First-principles data

Calculations on the (110) facet of intermetallic Ba4PtAg2 (C2/m) (9.0-Å-thick slab) with PBEsol yield a density of states within about 0.2 eV of the Fermi level of 0.804 states/eV per atom.